Calculated properties

Nb₂Ni₂In in #127; r²SCAN; mean Bader charge on niobium atoms: 1.09 e; mean Bader charge on nickel atoms: -1.01 e; mean Bader charge on indium atoms: -0.15 e
C₁₄H₁₉NO₂ in #4; r2SCAN+rVV10; N 2p orbital occupancy per atom: 3.7; nitrogen 2p band centre (filled states only, valence band top at zero): -6.38 eV
Ba₃Sr₃Sb₄As₂ in #189; r2SCAN+rVV10; Ba 5p orbital occupancy per atom: 6.0; barium 5p band centre (filled states only, valence band top at zero): -13.33 eV; Sb 5s orbital occupancy per atom: 1.8; antimony 5s band centre (filled states only, valence band top at zero): -8.51 eV; Sb 5p orbital occupancy per atom: 4.5; antimony 5p band centre (filled states only, valence band top at zero): -1.61 eV
Na₂YNpO₆ in #14; r2SCAN shifted to the HSE06 gap + spin-orbit coupling; threshold energy for direct absorption of 1 per micrometer: 2.88 eV; calculated absorption threshold measured from the band-gap energy: 0.05 eV; threshold energy for direct absorption of 10 per micrometer: 4.15 eV; direct contribution to the absorption coefficient at 589 nm: 0.00 per μm; η_max of an ideal 0.5 μm thick solar cell (direct transitions only): 5.4 %
RbAgCeCl₆ in #163; r2SCAN+rVV10 shifted to the HSE06 gap; calculated absorption threshold measured from the band-gap energy: 0.11 eV; threshold energy for direct absorption of 10 per micrometer: 2.25 eV; direct contribution to the absorption coefficient at 589 nm: 0.43 per μm; η_max of an ideal 0.5 μm thick solar cell (direct transitions only): 12.5 %
Zr₃O in #182; r²SCAN; C11: 207 GPa; C12: 122 GPa; C13: 91.6 GPa; C33: 245 GPa; C44: 79.1 GPa
TlCuAsO₄ in #15; r2SCAN+U; E above hull: 0.0 meV atom⁻¹; density ρ: 6.00 g/cm³; formation energy E_f calculated with spin–orbit coupling (SOC): -1.205 eV/atom
Cs₂ZrGe₃O₉ in #176; r²SCAN; Cs 5p orbital occupancy per atom: 5.9; cesium 5p band centre (filled states only, valence band top at zero): -6.01 eV; Zr 4d orbital occupancy per atom: 1.7; zirconium 4d band centre (filled states only, valence band top at zero): -2.65 eV; Ge 4s orbital occupancy per atom: 0.5; germanium 4s band centre (filled states only, valence band top at zero): -6.97 eV
InHf2(PO4)3 in R-3c; r²SCAN; NN P–O separation: 1.53 Å; NN Hf–O separation: 2.05 Å; NN In–O separation: 2.90 Å
HfPt₂Au in #59; r²SCAN; Hf 5d orbital occupancy per atom: 3.0; Hf 5d-band center vs. EF (occupied states): -3.43 eV; Pt 5d orbital occupancy per atom: 9.0; Pt 5d-band center vs. EF (occupied states): -3.40 eV; Au 5d orbital occupancy per atom: 9.6; Au 5d-band center vs. EF (occupied states): -5.15 eV
NiPt₁₂Cu₆ in #148; r²SCAN; Drude plasma energy ħΩ_p: 2.66 eV; rms Fermi velocity ⟨v_F²⟩^(1/2): 2.25 ×10⁵ m/s; product of resistivity and mean free path: 17.8 ×10⁻¹⁶ Ω m²; minimum plasma energy ħω_p: 2.59 eV; largest intraband plasma frequency: 2.78 eV; product of bulk resistivity and mean free path (ρ0λ) along the optimal axis: 16.6 ×10⁻¹⁶ Ω m²
La₃Pd₄P₄ in #71; r²SCAN; heat of formation: -1.3 eV/atom
Sc₂Ni₃Si₅ in #72; r²SCAN (remark: metallic, and in good metals electrons carry most of the heat); bulk/shear modulus ratio: 2.20; longitudinal sound velocity vL: 7.10 km/s; sound velocity vT (shear mode): 3.78 km/s; vm: 4.22 km/s; characteristic Debye temperature Θ: 523 K; amorphous limit of the lattice thermal conductivity: 1.4 W/(m·K)
Ba₄Pd₂Bi₅ in #10; r2SCAN+rVV10; interband imaginary permittivity ε″ at 3 eV: 10; interband imaginary permittivity ε″ at 5 eV: 6.0
BiMnTeO6 in P21/c; r2SCAN+U; magnitude of the spin contribution to the manganese magnetic moment in the presence of SOC: 3.32 μB
lithium calcium germanate in #121; r²SCAN; ab-plane effective electron mass: 0.54 m0; electron effective mass along [001]: 0.42 m0
RbPaCl₆ in #166; r2SCAN+rVV10 shifted to the HSE06 gap; n(E ⊥ c) at 589 nm: 1.81; refractive index nc at 589 nm: 1.83
LiSr₃Cd in #63; r²SCAN; heat of formation: -0.1 eV/atom
Tl2MgTe2 in Ibam; r2SCAN+rVV10; mh* along a: 0.47 m0; hole eff. mass (b direction): 0.66 m0; c-axis hole mass mh,c: 4.2 m0
CaBi₂Cu₂O₄Te₂ in #139; r2SCAN+rVV10; optical absorption per unit volume of a small spherical particle in water between 400 and 700 nm: 5.0 μm²/μm³; optical absorption per unit volume of a small spherical particle in water between 700 and 1350 nm: 22 μm²/μm³
PdAu5Zn8 in I-4; r²SCAN; width of the photon-energy range with hyperbolic dispersion: 0.00 eV; average imaginary part of the interband relative permittivity (800–2500 nm): 74
LaPt₂InSi in #129; r²SCAN; interband imaginary permittivity ε″ at 3 eV: 8.5; interband imaginary permittivity ε″ at 5 eV: 8.9
Sc₄ZrSb₅ in #71; r2SCAN+rVV10; Sc 3d PDOS at EF (states/eV/Sc atom): 0.28; Zr 4d PDOS at EF (states/eV/Zr atom): 0.80; Sb 5s PDOS at EF (states/eV/Sb atom): 0.002; Sb 5p PDOS at EF (states/eV/Sb atom): 0.093
PdPt6Sb2 in Immm; r²SCAN; magnitude of the Sb quadrupole coupling constant: 250 MHz; highest nuclear quadrupole resonance frequency of antimony: 73.9 MHz